Computed values

Calculations on alpha-SrMnO₃ in P6₃/mmc (+2.4% uniaxial strain along [1-100]) with GGA-PBEsol (remark: not the ground state) yield a mean lateral strain ε_lat of -0.541 %. Calculations on Pt3Ni3GeSi5 in Pm (+1.2% shear strain between [010] and [001]) with GGA-PBEsol (remark: doubtful) yield a N(E) within ~0.4 eV of EF of 0.266 states/eV per atom. With HSE03, we obtain for WCrS₂Se₂ in P3m1 (+3.38% shear strain between [11-20] and [0001]) a theoretical Eg of 0.39 eV. With GGA-PBE, we obtain for Cd₄SSe₂Te in Cm an E_form of -0.58 eV per atom. With PET-OMat-S+D3(BJ) (machine-learned potential), we obtain for ordered Ge₀.₅Si₀.₅O₂ in P2₁ (+1.5% biaxial strain in the (001) plane, other dimensions held) an energy relative to the unstrained structure of 1.165 meV per atom and an avg. in-plane stress (+ = tension) of 0.863 GPa. With PBE+D3(BJ), we obtain for Zn2SSe in P-4m2 (+1.5% biaxial strain in the (110) plane, other dimensions held) a theoretical Eg of 1.49 eV. With GGA-PBEsol, we obtain for MgZnSn2O6 in R3 a bulk elastic modulus of 156 GPa. With PET-MAD-S 1.6 (machine-learned potential), we obtain for WRu3N4 in P-3m1 an elastic stiffness constant C44 of 47.71 GPa, a VRH Poisson's ratio of 0.361, a longitudinal sound speed in the polycrystalline material of 5.159 km/s, a vt (polycrystal) of 2.406 km/s and a Debye temperature derived from elastic moduli of 371.6 K. With WC, we obtain for cubic Laves phase CaIr₂ an atomic volume of 17.6 Å^3/atom. With HSE06@PBE, we obtain for Hf₂SnGeO₈ in Immm (at 5 GPa) a theoretical minimum direct energy gap of 3.964 eV. Calculations on HfZr₂TiO₈ in C222 (+1% biaxial strain in the (001) plane) with GGA-PBEsol yield an atomic volume of 13.5 Å^3/atom. With GGA-PBEsol, we obtain for Eu₂HgIn in Fm3̄m a magnetic moment of 3.49 μB/atom. Calculations on gamma-Si3N4 in Fd-3m with GGA-PBEsol yield a lowest ω_opt(Γ) (< 0 if imaginary) of 309.4 cm⁻¹, a direction-averaged optical dielectric constant of 5.300, a directionally averaged long-wavelength refractive index of 2.302 and an optical anisotropy Δn (ne − no) of 0.000. Experimentally, Si3N4 (amorphous) has an electronic permittivity of 3.8 and a refractive index of 2.02 (at 633 nm). With GGA-PBE, we obtain for SnGe₂SiO₈ in C2 an E_form of -1.69 eV per atom. With GGA-PBE, we obtain for Sr₂F₃Cl in R3m (at 2 GPa) a theoretical Eg of 6.07 eV. With r2SCANh, we obtain for wurtzite GaN in P63mc a theoretical Eg of 3.07 eV. In the lab, it shows a band gap of 3.4 eV (wurtzite, at Γ). With GGA-PBE, we obtain for Fe₃Co₂Ni in P2/m (+2% biaxial strain in the (100) plane) an atomic volume of 11.8 Å^3/atom. Calculations on ScB₅N₆ in P3m1 with GGA-PBE yield a CBM effective mass of 1.93 m_e. With GGA-PBEsol, we obtain for GeSi2O6 in C2 (-3% biaxial strain in the (001) plane) an energy relative to the unstrained structure of 6.198 meV per atom and an avg. in-plane stress (+ = tension) of -2.533 GPa. With GGA-PBEsol, we obtain for TiW3Al2C2 in P3m1 a N(E) within ~0.4 eV of EF of 0.455 states/eV per atom. Calculations on ilmenite CdSnO₃ with GGA-PBEsol yield a theoretical minimum direct energy gap of 1.153 eV. Measurements on it find a band gap of 3.07 eV (ilmenite). With MACE-MPA-0 (machine-learned potential), we obtain for Ni₂Au₃Al₃ in P4mm an elastic stiffness constant C44 of 54.83 GPa. With GGA-PBEsol, we obtain for Na₂TaNbO₆ in R3̄ a density of 5.860 g/cm^3, an average nearest-neighbor distance of 2.059 Å, a length of lattice vector a of 5.485 Å, a c-axis length of 13.56 Å and an average Na-site bond length (3 nearest neighbors) of 2.398 Å. With DFT-LDA, we obtain for AlBN2 in C2/m (remark: doubtful: it includes the strain energy of another functional's geometry) an E_form of -1.07 eV per atom. Calculations on MgCd₂ZnS₄ in P3m1 (+0.8% uniaxial strain along [11-20]) with DFT-LDA yield a CBM effective mass of 0.15 m_e. Calculations on rock-salt TiN in Fm3̄m with r2SCAN+rVV10 yield a N(E) within ~0.2 eV of EF of 0.404 states/eV per atom and an average electron speed at the Fermi level of 7.376 10⁵ m/s. Calculations on GaAl₂As₃ in P3m1 (+1.5% biaxial strain in the (0001) plane, other dimensions held) with revPBE+D3(BJ) yield an energy relative to the unstrained structure of 5.505 meV per atom and an avg. in-plane stress (+ = tension) of 2.612 GPa. Calculations on NbMoN₂ in P6̄m2 (at 5 GPa) with GGA-PBEsol yield a volume change of -1.391 %. With GGA-PBEsol, we obtain for Si₈C₇Ge in Pm (+2% biaxial strain in the (100) plane) a length of lattice vector a of 5.502 Å, a b of 3.187 Å, a c-axis length of 10.89 Å, a density of 3.376 g/cm^3, an average nearest-neighbor distance of 1.930 Å and a shortest C–neighbor distance in the first coordination shell of 1.870 Å. Calculations on TaMoCo₆ in P4/mmm with WC yield an atomic volume of 11.4 Å^3/atom. Calculations on an ultrathin sheet of Sn₂TiS₃Se₃ with GGA-PBE (remark: doubtful) yield an ionization potential (IP) of 5.88 eV. With GGA-PBE, we obtain for cerussite (PbCO₃) in Pnma (-1% biaxial strain in the (001) plane) a longest Pb bond length in the first coordination shell of 2.776 Å and a lattice strain Δd/d0 of the (001) planes of 1.122 %.